DFT results

Compound, Symmetry, Theory, Remark, Formation energy from the elements [eV per atom]
CaZrPbO5, P-1, SevenNet-l3i5 (machine-learned potential), -, -2.31
VAu, "P4/nmm, no. 129", MACE-MPA-0 (machine-learned potential), -, -0.01
TiAuZn2, "P4/mmm, no. 123", r²SCAN+rVV10, doubtful: it includes the strain energy of another functional's geometry, -0.25
BaV2P2, "I4/mmm, no. 139", HSE06, -, -0.98
CsHf2N3, "P-3m1, no. 164", mBEEF, -, -1.39
MgCuO2, Cmme, OFR2, doubtful: it includes the strain energy of another functional's geometry, -1.71
BaAgGe3, "I4mm, no. 107", vdW-DF-C09, doubtful: it includes the strain energy of another functional's geometry, -0.44
Al6MoWCo4, "I4/mmm, no. 139", r2SCAN, -, -0.36
SnPd2Cu, "Fm-3m, no. 225", LDA, -, -0.41
Cs2ThBr6, "P-3m1, no. 164", PBEsol, -, -1.98
Ag3AlGa2O6, "C2/m, no. 12", MACE-MPA-0 (machine-learned potential), -, -1.61
Li7P, "Fm-3m, no. 225", RPA@r²SCAN, -, -0.13
Cu2Ag2In, "Cm, no. 8", PBEsol, -, 0.04
RbKLiBi, P21/m, SCAN, -, -0.49
IrSiGe, "Pmn21, no. 31", OFR2, -, -0.34
Ti7NbC4, R3m, optB88-vdW, -, -0.70
Sr2ScTaO6, "P4/mmm, no. 123", vdW-DF-cx, doubtful: it includes the strain energy of another functional's geometry, -3.51
K2NiF4-type Ba2RuO4, "I4/mmm, no. 139", PBEsol, -, -2.15
BaInAlGe2, P3m1, MS0, doubtful: it includes the strain energy of another functional's geometry, -0.37
SrCaPt2Ga, "Imm2, no. 44", r²SCAN+SOC, -, -0.93
LaIn2Ge2, "P-3m1, no. 164", PBEsol, -, -0.39
Mg2ZrTaN4, P2/m, SevenNet-0 (machine-learned potential), -, -1.23
NaIn2Br3, "Immm, no. 71", PET-MAD-S 1.6 (machine-learned potential), -, -1.16
CdZnGe2Bi4, "I-4, no. 82", LDA, doubtful: it includes the strain energy of another functional's geometry, 0.19